BeAl₂Te₃Se [P1], ε_[100] = -1.5%, uniaxial | HISS | calculated minimum direct energy gap 2.696 eV
Sn2PtS3Se3 [Cm], +2% biaxial strain in the (001) plane | HSE06 | calculated minimum direct energy gap 1.742 eV
Sc3InS6 [R3] | HSE06 | calculated minimum direct energy gap 2.868 eV | hole eff. mass (directional harmonic avg.) 0.507 m0
Mg₆GeO₈ [Fm-3m], (001) in-plane biaxial strain of -1.5% | HSE06 | calculated minimum direct energy gap 6.311 eV
aluminum selenide [R-3m] | r2SCAN+rVV10 | calculated minimum direct energy gap 1.499 eV [experiment: Al2Se3 (wurtzite, P63mc): band gap = 3.1 eV (298 K)]
GaAl2BP4 [P3m1], +1.5% biaxial strain in the (0001) plane, other dimensions held | r2SCAN | calculated minimum direct energy gap 0.951 eV
stannite silver zinc tin sulfide | RS-DDH | calculated minimum direct energy gap 1.444 eV
CN [Pnnm] | LDA | calculated minimum direct energy gap 4.614 eV